At the scalar-relativistic MP2 level, the isolated neutral Mg–Zr diatomic system (lowest electronic state found, head-on collision, by centre-of-mass energy) (remark: not checked against measurements) shows a minimum interatomic separation R_min in a collision at 3 eV of 2.042 Å, a minimum interatomic separation R_min in a collision at 10 eV of 1.619 Å, a minimum interatomic separation R_min in a collision at 30 eV of 1.314 Å, a minimum interatomic separation R_min in a collision at 100 eV of 0.994 Å, a minimum interatomic separation R_min in a collision at 300 eV of 0.717 Å and a minimum interatomic separation R_min in a collision at 1000 eV of 0.4979 Å.

At the scalar-relativistic Hartree-Fock level, the isolated neutral Cl–V diatomic system (lowest electronic state found, head-on collision, by centre-of-mass energy) (remark: not checked against measurements) shows a minimum interatomic separation R_min in a collision at 1000 eV of 0.4697 Å and a minimum interatomic separation R_min in a collision at 3000 eV of 0.3082 Å.

At the scalar-relativistic Hartree-Fock level, the isolated neutral Na–Tl diatomic system (lowest electronic state found, head-on collision, by centre-of-mass energy) (remark: not checked against measurements; lacks spin-orbit coupling, which matters here) shows a minimum interatomic separation R_min in a collision at 1 eV of 2.334 Å, a minimum interatomic separation R_min in a collision at 3 eV of 2.021 Å, a minimum interatomic separation R_min in a collision at 10 eV of 1.639 Å, a minimum interatomic separation R_min in a collision at 30 eV of 1.334 Å and a minimum interatomic separation R_min in a collision at 100 eV of 1.043 Å.

According to scalar-relativistic MP2, an isolated pair of neutral Cd and Au atoms (lowest electronic state found, head-on collision, by centre-of-mass energy) (remark: not checked against measurements) has a minimum interatomic separation R_min in a collision at 1 eV of 2.075 Å, a minimum interatomic separation R_min in a collision at 3 eV of 1.960 Å, a minimum interatomic separation R_min in a collision at 10 eV of 1.765 Å, a minimum interatomic separation R_min in a collision at 30 eV of 1.541 Å, a minimum interatomic separation R_min in a collision at 100 eV of 1.265 Å and a minimum interatomic separation R_min in a collision at 300 eV of 1.008 Å.

At the scalar-relativistic CCSD(T) level, the isolated neutral Cd–Pt diatomic system (lowest electronic state found, head-on collision, by centre-of-mass energy) (remark: not checked against measurements; lacks spin-orbit coupling, which matters here) shows a minimum interatomic separation R_min in a collision at 3 eV of 1.927 Å, a minimum interatomic separation R_min in a collision at 10 eV of 1.743 Å, a minimum interatomic separation R_min in a collision at 30 eV of 1.523 Å and a minimum interatomic separation R_min in a collision at 100 eV of 1.249 Å.

According to scalar-relativistic Hartree-Fock, the isolated neutral Na–In diatomic system (lowest electronic state found, head-on collision, by centre-of-mass energy) (remark: not checked against measurements) has a minimum interatomic separation R_min in a collision at 1 eV of 2.316 Å, a minimum interatomic separation R_min in a collision at 3 eV of 1.994 Å, a minimum interatomic separation R_min in a collision at 10 eV of 1.581 Å, a minimum interatomic separation R_min in a collision at 30 eV of 1.276 Å, a minimum interatomic separation R_min in a collision at 100 eV of 0.998 Å and a minimum interatomic separation R_min in a collision at 300 eV of 0.744 Å.

According to scalar-relativistic MP2, the isolated neutral C–Se diatomic system (lowest electronic state found, head-on collision, by centre-of-mass energy) (remark: not checked against measurements) has a minimum interatomic separation R_min in a collision at 1 eV of 1.268 Å, a minimum interatomic separation R_min in a collision at 3 eV of 1.233 Å, a minimum interatomic separation R_min in a collision at 10 eV of 1.146 Å, a minimum interatomic separation R_min in a collision at 30 eV of 1.006 Å, a minimum interatomic separation R_min in a collision at 100 eV of 0.787 Å and a minimum interatomic separation R_min in a collision at 300 eV of 0.566 Å.

At the scalar-relativistic CCSD(T) level, the isolated neutral K–Te diatomic system (lowest electronic state found, head-on collision, by centre-of-mass energy) (remark: not checked against measurements) shows a minimum interatomic separation R_min in a collision at 1 eV of 2.217 Å, a minimum interatomic separation R_min in a collision at 3 eV of 2.066 Å, a minimum interatomic separation R_min in a collision at 10 eV of 1.788 Å, a minimum interatomic separation R_min in a collision at 30 eV of 1.478 Å, a minimum interatomic separation R_min in a collision at 100 eV of 1.157 Å and a minimum interatomic separation R_min in a collision at 300 eV of 0.862 Å.